1. dissociation of cyclo[CH2CH2CH2CH2CH2CH2]* into cyclo[CH2CH2CH2CH2CH2CH]* and H* on the Si-terminated (112) surface of tetragonal MoSi2: rev-vdW-DF2 (remark: not checked against measurements) reaction energy (each species adsorbed separately) -0.75 eV
2. amorphous Al2O3 with 7.2 OH per nm², reaction O-H* + GeCl4 → O-GeCl3* + HCl, 1.11 nm² cell: optB88-vdW//r²SCAN+rVV10 (remark: not checked against measurements; one patch of a glass that a learned potential made; the slab has a lower form) reaction energy (from the separated reactants to the adsorbed products) -0.85 eV, reaction energy (from the separated reactants to the separated products) -0.39 eV, desorption energy of the gaseous product 0.46 eV
3. amorphous Si3N4 with 4.3 NH2 and 4.3 NH per nm², reaction C5H9O2* + H2 → tBuCOOH + H* at a full inhibitor layer of pivalic acid (bound by tBuCOOH + NH2* → C5H9O2* + NH3; 3.4 per nm²), 1.16 nm² cell: rev-vdW-DF2//r²SCAN+rVV10 (remark: r2SCAN+rVV10 missed its lab check on layers' densities and losses; its edge-sharing tetrahedra may be unusually reactive; one patch of a glass that a learned potential made; the slab has a lower form) reaction energy (from the separated reactants to the adsorbed products) 0.11 eV, reaction energy (from the separated reactants to the separated products) 1.03 eV, desorption energy of the gaseous product 0.92 eV
4. clean Mo(110) surface, reaction [CH2O]* + Mo(cht)(CO)3 → [CH2O]Mo(cht)(CO)2* + CO (Mo(cht)(CO)3 = tricarbonyl(cycloheptatriene)molybdenum) at a full inhibitor layer of trimethoxy(propyl)silane (bound by Si(nPr)(OMe)3 → SiC5H13O2* + CH2O* + ½ H2; 2.0 per nm²), surface cell area 1.54 nm²: r²SCAN+rVV10 (remark: not checked against measurements; a spectator ligand has slipped on or left its metal) reaction energy (from the separated reactants to the adsorbed products) 1.18 eV, reaction energy (from the separated reactants to the separated products) 2.45 eV
5. amorphous MoO3 with 4.1 OH per nm² (a model of molybdenum's native oxide), reaction O-H* + MoO2Cl2 → O-MoO2Cl* + HCl at a full inhibitor layer of butylphosphonic acid (bound by BuPO3H2 + OH* → PC4H10O3* + H2O; 3.4 per nm²), less one molecule per cell,, 1.46 nm² cell: r²SCAN+rVV10 (remark: not checked against measurements; one patch of a glass that a learned potential made; the reference layer relaxed to a lower form) reaction energy (from the separated reactants to the separated products) 0.06 eV
6. dissociation of adsorbed CH3CH2CH2 into adsorbed CH3CH2CH and H on Ir(111): RPBE//rev-vdW-DF2 (remark: not checked against measurements) reaction energy (each species adsorbed separately) -0.13 eV
7. otherwise H-covered Si(001)-2×1, with one Sb atom just under the site, reaction Cl* + H* → HCl(g) (recombinative desorption) at neighbouring atoms of two dimers in one row (Si-Cl and Si-H), 2.36 nm² cell: HSE06-D3(BJ)//r²SCAN+rVV10 (remark: not checked against measurements; its electronic state is in doubt) reaction energy (to the separated products) 1.94 eV, desorption energy of the gaseous product 0.12 eV
8. SiH3N(CH3)2(ads) → N(CH3)2(ads) + SiH3(ads) on NiSi2(111) with Si termination: rev-vdW-DF2 (remark: not checked against measurements) reaction energy (each species adsorbed separately) -0.47 eV